Computed values

rev-vdW-DF2 run on IrO2 on Ir(111) finished: shortest Ir-Ir bond length at the adsorbate/surface interface = 2.49 angstrom, d(O_ads–Ir_surf), shortest = 2.00 angstrom, length of the longest Ir-O bond within the adsorbed species = 1.86 angstrom